Simulation summary

When Pb3Cd2S4Se in R3m, No. 160 is calculated with PET-OMat-S (machine-learned potential), the formation energy is -0.5 eV/atom.

When VRu8 in I4/mmm, No. 139 is calculated with HSE06 (remark: doubtful: it includes the strain energy of another functional's geometry), the formation energy is 0.1 eV/atom.

When BaIrGa2 in Cmmm, No. 65 is calculated with PBEsol, the formation energy is -0.4 eV/atom.

When Mo2SSeTe2 in P3m1 is calculated with LDA (remark: doubtful: it includes the strain energy of another functional's geometry), the formation energy is -0.5 eV/atom.

We ran WC on In2GaAlS4 in I-4 (remark: doubtful: it includes the strain energy of another functional's geometry) and found that its formation energy is -0.6 eV/atom.

We ran PBEsol on Ga2BNP2 in Cm, No. 8 and found that its formation energy is -0.3 eV/atom.

When TiPdGeSi in Pmn21, No. 31 is calculated with MACE-MPA-0 (machine-learned potential) (remark: doubtful: it relaxed to a cell whose proportions differ from the given one's by over 8%), the formation energy is -0.4 eV/atom.

We ran PBEsol on PtIr3Al4 in Im-3m and found that its formation energy is -0.9 eV/atom.

We ran r2SCAN+SOC on K2Cd in P6/mmm, No. 191 and found that its formation energy is 0.1 eV/atom.

We ran PET-OMat-S (machine-learned potential) on PdFe2Te4 in C2/m, No. 12 and found that its formation energy is -0.1 eV/atom.

When PtSe2 in R-3m is calculated with PET-MAD-S 1.6 (machine-learned potential) (remark: doubtful: it includes the strain energy of another functional's geometry), the formation energy is -0.5 eV/atom.

We ran r2SCAN on Zn6SSe2Te3 in Amm2, No. 38 and found that its formation energy is -0.7 eV/atom.

We ran r2SCAN+SOC on La4Ag5Au in Amm2, No. 38 and found that its formation energy is -0.4 eV/atom.

When SrCu4P3 in P4/mmm is calculated with optB86b-vdW (remark: doubtful: it includes the strain energy of another functional's geometry), the formation energy is -0.4 eV/atom.

We ran r2SCAN+rVV10 on Nb3Cr2 in I4/mmm, No. 139 (remark: doubtful: it includes the strain energy of another functional's geometry) and found that its formation energy is 0.2 eV/atom.

We ran PET-OMat-S (machine-learned potential) on Hf2LuCo9 in R-3m, No. 166 and found that its formation energy is -0.3 eV/atom.

When Hf2Co3NiSi4 in P-4m2, No. 115 is calculated with PET-OMat-S (machine-learned potential), the formation energy is -0.7 eV/atom.

When UMn2Sn2 in I4/mmm, No. 139 is calculated with PET-OMat-S (machine-learned potential) (remark: not the ground state; doubtful: it relaxed to a cell whose proportions differ from the given one's by over 8%), the formation energy is 0.2 eV/atom.

We ran MACE-MPA-0 (machine-learned potential) on Ta2Mo3 in C2/m, No. 12 and found that its formation energy is -0.1 eV/atom.

We ran PET-OMat-S (machine-learned potential) on InGa2AlP4 in P-42m, No. 111 and found that its formation energy is -0.4 eV/atom.

When Cu4Cd3PbBi4 in P-43m, No. 215 is calculated with HSE06 (remark: doubtful: it includes the strain energy of another functional's geometry), the formation energy is 0.0 eV/atom.

When BiO2 in I41/amd, No. 141 is calculated with optB88-vdW, the formation energy is -1.0 eV/atom.

When Nb3C4 in Immm, No. 71 is calculated with r2SCAN, the formation energy is 0.2 eV/atom.

When La3Ag2NiGa2Sn in Imm2, No. 44 is calculated with LDA (remark: doubtful: it includes the strain energy of another functional's geometry), the formation energy is -0.5 eV/atom.